First-principles data

WC predicts that TlHF₂ in No. 12 has an average volume per atom of 19.2 Å³/atom.
r2SCAN+D3(BJ)-ATM gives a MgLa₂Al(110) slab in No. 123 (5.3 Å thick film) a surface energy γ of 0.94 J m⁻².
HSE06 gives a neutral vacant O site (site 2 of 7) in LiInP₂O₇ in No. 4 (supercell size: 44 atoms) an average nearest-neighbor outward relaxation at the defect site of -0.339 Å and a maximum host-atom displacement of 1.036 Å.
r²SCAN gives a neutral F vacancy in Ca5NbN4F2 in Amm2 (36-atom cell) an average nearest-neighbor outward relaxation at the defect site of 0.079 Å and a maximum host-atom displacement of 0.584 Å.
PBEsol predicts that O-site C (site 1 of 2) in Zr₄O in No. 148 (on 1 of 6 sublattice sites) has an energy of substitution of 4.08 eV.
r²SCAN gives Ba4Ni7PtP12 in P-1 (remark: doubtful: it includes the strain energy of another functional's geometry) an excess enthalpy over a mechanical mixture of P21/c BaPt₂P₃ and P21/c BaNi₂P₃ of 2.347 meV atom⁻¹.
SevenNet-l3i5 (machine-learned potential) gives Co₂₁NiPt₂ in No. 71 a bulk elastic modulus of 167 GPa.
r²SCAN gives a CaMg₂Ir(100) slab in No. 63 (10.6 Å thick film) a work function Φ of 3.36 eV.
r²SCAN predicts that Sc8PdCu2 in C2/m has a N(E) within ~0.4 eV of E_F of 0.855 states/eV per atom.
HSEsol gives a ZrTiN(010) slab in No. 12 (6.3 Å thick film) (remark: doubtful: it includes the strain energy of another functional's geometry) a surface energy γ of 2.53 J m⁻².
PBEsol+D3(BJ) predicts that a neutral native N interstitial in AlB₃N₄ in No. 215 (supercell size: 32 atoms) has a net spin magnetic moment per cell of 0.978 μB and a maximum local spin moment of 0.498 μB.
PBEsol+DMFT predicts that a neutral Au-on-Sc antisite (14-fold site) in Sc3CoAu2 in P4/mmm (24-atom cell) has a largest long-lived d-shell local moment in the paramagnetic state of 0.367 μB and a largest instantaneous d-shell magnetic moment of 1.481 μB.